Compound; Symmetry; Method; Volume [Å³ per atom]
Ni₂PdSi₂; P4/mbm, tetragonal; r2SCAN+rVV10; 11.8
ScInZnSe3; Cmcm; r2SCAN; 24.9